Fe2Ir [C2/m], (110) surface, 5.3 Å film by HSE06 hybrid DFT → calculated energy band gap 0.00 eV
tetragonal CrMnAl2 [P4mm, tetragonal], (110) slab, slab thickness = 6.1 Å by DFT (PBEsol) → calculated energy band gap 0.00 eV
tetragonal ScHf4Zn5 [P4/mmm, tetragonal] by HSE06 hybrid DFT → calculated energy band gap 0.00 eV
trigonal NiCo2Pd [P3m1, trigonal] by HSE12s → calculated energy band gap 0.00 eV